{"formula": "NbW3S7Se", "sg": "P3m1", "xc": "r2SCAN+D3(BJ)", "density of states within about 0.4 eV of the Fermi level [states/eV per atom]": 0.203}
{"formula": "Hf3Mn2Pd", "sg": "P4/mmm, tetragonal", "xc": "SCAN+rVV10", "density of states within about 0.2 eV of the Fermi level [states/eV per atom]": 0.271}
{"formula": "C5H4Br2OS2", "sg": "C2/c, monoclinic", "case": "under 4 GPa", "xc": "rVV10", "lowest optical phonon at the zone centre (negative if imaginary) [cm⁻¹]": 48.01}
{"formula": "Mn3Ge", "sg": "Pm-3m, cubic", "case": "[001], [110] shear strain component = +1.5%", "xc": "DFT (PBEsol)", "magnetic moment [μB per atom]": 1.25, "lab value": "unstrained Mn3Ge (D0_22, I4/mmm): saturation moment per atom 0.23 μB (298 K, composition Mn3.4Ge)"}
{"formula": "NbIr", "sg": "Pnma, orthorhombic", "xc": "PET-OMat-S (machine-learned potential)", "formation energy [eV per atom]": -0.45}
{"formula": "InB2Sb3", "sg": "Imm2, orthorhombic", "xc": "r2SCAN meta-GGA", "formation energy [eV per atom]": 0.31}
{"formula": "WRu6Ti5", "sg": "Cmmm, orthorhombic", "xc": "HSEsol", "volume [Å³ per atom]": 14.0}
{"formula": "Ge4SSe2Te", "sg": "P4/mmm, tetragonal", "xc": "PET-MAD-S 1.6 (machine-learned potential)", "formation energy [eV per atom]": -0.08}
{"formula": "YScNb2Si2", "sg": "Ima2, orthorhombic", "xc": "SevenNet-0 (machine-learned potential)", "lowest optical phonon at the zone centre (negative if imaginary) [cm⁻¹]": 63.90}
{"formula": "CdHg3Mg4S2Se6", "sg": "Cm, monoclinic", "case": "under uniaxial strain of +2% in the [010] direction, other dimensions fixed", "xc": "DFT (PBEsol)", "calculated smallest direct gap [eV]": 0.220}
{"formula": "MgZn2O3", "sg": "I-4m2, tetragonal", "case": "ε_biax = +2% in the (110) plane", "xc": "DFT-LDA", "volume [Å³ per atom]": 11.7}
{"formula": "Ga2Al4As3Sb3", "sg": "P3m1", "xc": "r2SCAN+D3(BJ)", "onset of strong absorption (10 per μm) [eV]": 2.240, "reflectance at 589 nm [%]": 34.76, "refractive index at 589 nm": 3.839, "extinction coefficient at 589 nm": 0.351, "refractive index at 193 nm": 1.135, "extinction coefficient at 193 nm": 2.567}